First-principles data

## amorphous InGaO_x (In/Ga = 1/2), O atom (bonded to 3 Ga; 2.94 Å from the defect) at an O vacancy (charge +2; the missing O was bonded to 3 Ga; nearest metals Ga at 2.2 Å, Ga at 2.6 Å, Ga at 2.6 Å, Ga at 3.1 Å and Ga at 3.2 Å)
r²SCAN results
remark: such values missed their lab check; a learned potential made the glass; includes a lasting rearrangement of the glass
C_Q (e²qQ/h) of ¹⁷O: 5.31 MHz
quadrupolar asymmetry parameter ηQ: 0.26

## a-In–Ga–Zn–O with cation ratio In:Ga:Zn = 2:3:1, O atom (bonded to 1 In and 2 Ga at 1.84 to 2.07 Å), pristine, quenched model 7
r²SCAN results
remark: such values missed their lab check; a learned potential made the glass
C_Q (e²qQ/h) of ¹⁷O: 5.73 MHz
quadrupolar asymmetry parameter ηQ: 0.34

## amorphous InGaO_x (In/Ga = 1/5), O atom (bonded to 2 In and 1 Ga; 2.54 Å from the defect) at an O vacancy (charge +2; the missing O was bonded to 1 In and 2 Ga; nearest metals Ga at 1.7 Å, Ga at 2.3 Å, In at 2.5 Å, Ga at 3.0 Å and Ga at 3.2 Å)
LAK on r²SCAN geometries results
remark: such values missed their lab check; a learned potential made the glass
C_Q (e²qQ/h) of ¹⁷O: 4.24 MHz

## amorphous GaZnO_x (Ga/Zn = 2/1), O atom (bonded to 3 Ga; 2.76 Å from the defect) at an O vacancy (charge +2; the missing O was bonded to 3 Ga and 1 Zn; nearest metals Ga at 2.4 Å, Ga at 2.4 Å, Ga at 2.5 Å, Zn at 2.7 Å and Zn at 3.0 Å)
LAK on r²SCAN geometries results
remark: such values missed their lab check; a learned potential made the glass; includes a lasting rearrangement of the glass
C_Q (e²qQ/h) of ¹⁷O: 4.89 MHz

## a-In–Ga–Zn–O with cation ratio In:Ga:Zn = 1:1:4, O atom (bonded to 1 In, 1 Ga and 2 Zn; 2.80 Å from the defect) at an O vacancy holding one H (charge -1; as H on metal; the missing O was bonded to 1 Ga and 2 Zn; nearest metals Ga at 1.6 Å, Zn at 1.7 Å, Zn at 2.3 Å, Zn at 3.1 Å and Zn at 3.2 Å)
r²SCAN results
remark: such values missed their lab check; a learned potential made the glass; metals trap two of the electrons, and in HSE06 such forms are almost never as stable as charge +1; the sign means little, as η is near 1
C_Q (e²qQ/h) of ¹⁷O: -2.69 MHz
quadrupolar asymmetry parameter ηQ: 0.96

## a-In–Ga–Zn–O with cation ratio In:Ga:Zn = 3:2:1, O atom (bonded to 3 In and 1 Ga; 3.00 Å from the defect) at an O vacancy holding one H (charge +1; as H on metal; the missing O was bonded to 1 In, 2 Ga and 1 Zn; nearest metals Ga at 1.9 Å, In at 2.4 Å, Zn at 2.5 Å, Ga at 2.6 Å and Ga at 3.5 Å)
HSE06 on r²SCAN geometries results
remark: such values missed their lab check; a learned potential made the glass
C_Q (e²qQ/h) of ¹⁷O: 2.75 MHz

## amorphous-phase InGaZnO4, O atom (bonded to 4 Zn; 2.86 Å from the defect) at an O vacancy with one H 4.0 Å away (charge -1; as H on metal; the missing O was bonded to 1 In, 1 Ga and 1 Zn; the metals nearest to the vacant site are Ga at 1.4 Å, In at 1.7 Å, Zn at 2.2 Å, Zn at 3.3 Å and In at 3.5 Å)
LAK on r²SCAN geometries results
remark: such values missed their lab check; a learned potential made the glass; metals trap two of the electrons, and in HSE06 such forms are almost never as stable as charge +1
C_Q (e²qQ/h) of ¹⁷O: 2.34 MHz

## amorphous GaZnO_x (Ga/Zn = 5/1), O atom (bonded to 3 Ga and 1 Zn; 2.83 Å from the defect) at an O vacancy with one H 2.1 Å away (charge -1; as H on metal; the missing O was bonded to 3 Ga; the metals nearest to the vacant site are Ga at 1.5 Å, Ga at 1.7 Å, Ga at 2.5 Å, Ga at 3.5 Å and Zn at 3.5 Å)
LAK on r²SCAN geometries results
remark: such values missed their lab check; a learned potential made the glass; metals trap two of the electrons
C_Q (e²qQ/h) of ¹⁷O: 3.26 MHz